Q: What does r²SCAN give for Au7Al5 in C2/m?
A: The L* is 85, the CIE a* is 0.00, the b* coordinate in CIELAB colour space is 1 and the CIELAB chroma is 1.